Formula & Space group & Case & Functional & Remark & Result \\
\hline
o-hafnium oxide & Pca21 & diffusion of interstitial Ca, path: the lowest for long-range travel along one line, charge +2 & r²SCAN & depends on the cell's size; not checked against measurements & migration barrier 2.37 eV \\
migration of the Ru self-interstitial along the Σ5 (210)[001] STGB in CsCl-type RuAl & - & - & GGA-PBEsol & not checked against measurements; the defect's lowest form includes an antisite, and might come apart & migration barrier Em, [001] direction 0.97 eV; migration barrier Em, [1-20] direction 1.94 eV; lowest-direction migration energy relative to bulk 0.90 eV; migration barrier in the easiest direction minus the bulk's, plus the segregation energy -2.27 eV \\
diffusion of the Ti vacancy along the (011) twin boundary in C54 TiSi2 & - & conventional cell with a the shortest and c the longest edge & GGA-PBEsol & not checked against measurements & migration barrier Em, [100] direction 4.08 eV; migration barrier Em, [01-1] direction 2.50 eV; lowest-direction migration energy relative to bulk -1.35 eV; migration barrier in the easiest direction minus the bulk's, plus the segregation energy -1.69 eV \\
bixbyite indium oxide & - & diffusion of interstitial Pt, path: the lowest for long-range travel, charge +2 & GGA-PBEsol & depends on the cell's size; not checked against measurements & migration barrier 1.29 eV; pressure derivative of the migration barrier, dE_m/dP 7.6 Å3; lowest slope of migration energy vs. tensile biaxial strain in the (001) plane among hop orientations -123 meV/%; rate of change of the diffusion barrier with equibiaxial tensile strain in the (001) plane, highest value over orientations -18 meV/%; minimum strain derivative of the migration barrier over orientations, uniaxial stress along [110] (tensile strain positive) -105 meV/%; upper limit over orientations of the slope of hopping barrier versus tensile strain, uniaxial loading along [110] 93 meV/% \\
rhombohedral lanthanum aluminate & - & diffusion of interstitial Cl, path: the lowest for long-range travel, charge +1 & r²SCAN & not checked against measurements & migration barrier 1.71 eV \\
diffusion of the interstitial H along the Σ5 (210)[001] symmetric tilt grain boundary in L12 Al3Sc & - & - & RPBE & not checked against measurements & migration barrier Em, [001] direction 0.38 eV; migration barrier Em, [1-20] direction 0.47 eV; lowest-direction migration energy relative to bulk 0.23 eV; migration barrier in the easiest direction minus the bulk's, plus the segregation energy -0.21 eV \\
TaSi2 (tantalum disilicide) & P6222 & diffusion of interstitial Ru & optB86b-vdW on r²SCAN geometries & not checked against measurements & activation energy for migration in the [100] direction 2.04 eV; barrier to long-range 3D migration 2.16 eV; dissolution energy of Ru at the rate-limiting saddle point (reference: bulk ruthenium) 4.69 eV \\
ZrN (zirconium nitride) & Fm-3m & vacancy-mediated migration of Ru, Zr-site substitutional–vacancy pair, vacancy also on the Zr site & optB86b-vdW on r²SCAN geometries & not checked against measurements; a lower path may be missing; activation energies built on it missed their lab check & barrier to long-range 3D migration 2.87 eV; highest saddle-point energy for solute jumps, relative to the most stable solute–vacancy pair 2.87 eV \\